monoclinic MoW3S2O6 in Cm / PET-MAD-S 1.6+D3(BJ) (machine-learned potential) / bulk modulus K: 114 GPa
orthorhombic PdPtSi2 in Pmc21 / PET-OMAD-S (machine-learned potential) / bulk modulus K: 171 GPa
trigonal NiCoCs2Cl6 in P-3m1 / DFT-PBE / bulk modulus K: 15 GPa
B1 NaCl / TPSS / bulk modulus K: 21 GPa; vs measured: bulk modulus = 24 GPa (rock salt)
Y4Bi3Sb in Pm-3m / DFT-r2SCAN / bulk modulus K: 60 GPa
monoclinic Lu2GeSiO7 in Cm / MACE-MPA-0 (machine-learned potential) / bulk modulus K: 148 GPa
monoclinic GaAl2Li3O6 in C2/m / DFT-PBEsol / bulk modulus K: 144 GPa
orthorhombic CdZn3S3Se in Amm2 / MACE-MPA-0 (machine-learned potential) / bulk modulus K: 59 GPa
monoclinic SnGeSi2O8 in C2 / rigid-ion Morse (force field) / bulk modulus K: 5 GPa
cubic Zn4TeSe3 in P-43m / Stillinger-Weber (force field) / bulk modulus K: 72 GPa
zinc-blende GaN in F-43m / DFT-PBE / bulk modulus K: 172 GPa; vs measured: GaN (hexagonal, P63mc): bulk modulus = 188 GPa
rhombohedral Al4In4As3PSb4 in R3m / SevenNet-l3i5+D3(BJ) (machine-learned potential) / bulk modulus K: 56 GPa
monoclinic SnGeSi4O12 in C2 / SevenNet-l3i5 (machine-learned potential) / bulk modulus K: 33 GPa
sphalerite-type CdTe / PET-MAD-S 1.6 (machine-learned potential) / bulk modulus K: 37 GPa; vs measured: bulk modulus = 42.9 GPa
orthorhombic GaIn2N3 in Cmc21 / PET-OMat-S (machine-learned potential) / bulk modulus K: 130 GPa
ZrTa2Si6 in C222 / DFT-PBE / bulk modulus K: 166 GPa